cubic ZnS(110) on top of cubic MgSe2(110) | r2SCAN+rVV10 | work of separation 0.62 J/m² | shortest distance across 2.41 Å | interface dipole 0.16 eV
P4/mmm TiAl(101) on P-6m2 MoP(10-11) | r2SCAN+rVV10 | work of separation 4.02 J/m² | shortest distance across 2.46 Å | contact potential 0.06 eV
ZrSe2 on PtSe2 | HSE06 with r2SCAN's spin-orbit shift | computed lower sheet's gap 1.741 eV | computed upper sheet's gap 1.075 eV
PtS2 monolayer supported on Pt(100) | r2SCAN+rVV10 with HSE06 band edges (remark: this method failed a lab check: a barrier's change between two contacts, against spectra) | electron barrier 1.20 eV | hole barrier 1.451 eV
HfZn2 on 6H-SiC(0001) | r2SCAN with HSE06 band edges (remark: this method failed its lab check) | electron barrier 0.89 eV | hole barrier 2.01 eV
orthorhombic PdGe(101) on top of hexagonal Sr(10-10) | r2SCAN+rVV10 | work of separation 2.22 J/m² | shortest distance across 2.87 Å | contact potential 2.25 eV
cubic CdS(110) grown on tetragonal InGaP2(112) [zincblende (110)], coincidence cell 2 | r2SCAN+rVV10 (remark: not checked against measurements) | valence offset (film less substrate) -0.86 eV | conduction offset (film less substrate) -0.73 eV
Si(111) covered by Sc5Si3, with Zr segregation | DFT (r2SCAN) | interface energy 0.29 J/m²